ωB97X-D3(BJ) predicts that the activated complex in the gas-phase protolytic reaction between In(CH3)2F and HF that yields In(CH3)F2 and CH4 (via the spin-singlet route) has an interatomic distance R(In-C) of the cleaving bond of 2.31 Å, a MBO of the breaking In–C bond of 0.63, an interatomic distance R(H-F) of the cleaving bond of 1.15 Å, a MBO of the breaking H–F bond of 0.46, an In-F distance (forming bond) of 2.21 Å and a Mayer bond order (MBO) of the In–F bond being formed of 0.36.
ωB97X-D3(BJ) gives In(CH3O)2(CH3) + CH3OH → In(CH3O)3 + CH4 (gas-phase protonolysis) a length of the reacting In–C bond in the first reactant of 2.11 Å, a MBO of the reacting In–C bond in reactant 1 of 1.09, a q(In) (Hirshfeld, reactant 1) of 0.74 e, a reacting H-O bond distance in reactant 2 of 0.96 Å and a Mayer bond order (MBO) of the reactive H–O bond in the second reactant of 0.98.